Simulation summary

At the r2SCAN level, KEu(SO4)2·H2O (space group P21/c) shows a number of 1s electrons per hydrogen atom in filled states of 0.3, an occupied H 1s band center relative to the valence band maximum of -6.85 eV, a number of 3p electrons per sulfur atom in filled states of 1.2, an occupied S 3p band center relative to the valence band maximum of -6.06 eV, a number of 2p electrons per oxygen atom in filled states of 4.9 and an occupied O 2p band center relative to the valence band maximum of -2.89 eV.

According to r2SCAN, LaNi₂Ag₃ (space group P6/mmm) has a number of 5d electrons per lanthanum atom in filled states of 2.3, a centroid of the occupied La 5d PDOS (EF = 0) of -2.49 eV, a number of 4f electrons per lanthanum atom in filled states of 0.2, a centroid of the occupied La 4f PDOS (EF = 0) of -1.65 eV, a number of 3d electrons per nickel atom in filled states of 9.0 and a centroid of the occupied Ni 3d PDOS (EF = 0) of -1.19 eV.

At the r2SCAN+rVV10 level, C₁₃H₁₀BrClN₂PdS (space group P1̄) shows a number of 3p electrons per chlorine atom in filled states of 5.0 and an occupied Cl 3p band center relative to the valence band maximum of -3.47 eV.

According to r2SCAN+rVV10, CaV₂O₂F₈ (space group C2/m) has a number of 3d electrons per vanadium atom in filled states of 2.8, an occupied V 3d band center relative to the valence band maximum of -2.76 eV, a number of 2p electrons per oxygen atom in filled states of 4.3, an occupied O 2p band center relative to the valence band maximum of -1.02 eV, a number of 2p electrons per fluorine atom in filled states of 5.6 and an occupied F 2p band center relative to the valence band maximum of -2.14 eV.

At the r2SCAN level, Ba₂Mg₄Zn₃Ga (space group P4̄m2) shows a number of 4p electrons per gallium atom in filled states of 3.5 and a centroid of the occupied Ga 4p PDOS (EF = 0) of -1.54 eV.

According to r2SCAN, GdCuGa₃ (space group I4mm) has a number of 4s electrons per gallium atom in filled states of 1.1, a centroid of the occupied Ga 4s PDOS (EF = 0) of -6.74 eV, a number of 4p electrons per gallium atom in filled states of 2.2 and a centroid of the occupied Ga 4p PDOS (EF = 0) of -3.51 eV.

At the r2SCAN level, Ca3IrGa3 (space group C2/m) shows a number of 5d electrons per iridium atom in filled states of 8.3, a centroid of the occupied Ir 5d PDOS (EF = 0) of -2.45 eV, a number of 4s electrons per gallium atom in filled states of 1.4, a centroid of the occupied Ga 4s PDOS (EF = 0) of -6.25 eV, a number of 4p electrons per gallium atom in filled states of 2.7 and a centroid of the occupied Ga 4p PDOS (EF = 0) of -2.05 eV.

At the r2SCAN level, CaFeNiP2 (space group I-4m2) shows a number of 3d electrons per iron atom in filled states of 6.9, a centroid of the occupied Fe 3d PDOS (EF = 0) of -2.69 eV, a number of 3d electrons per nickel atom in filled states of 8.9, a centroid of the occupied Ni 3d PDOS (EF = 0) of -2.54 eV, a number of 3p electrons per phosphorus atom in filled states of 4.0 and a centroid of the occupied P 3p PDOS (EF = 0) of -4.66 eV.